Task: estimate the r²SCAN, from the optical spectrum result for intermetallic Zr₂Zn in I4/mmm.
Answer: Drude plasma frequency 4.29 eV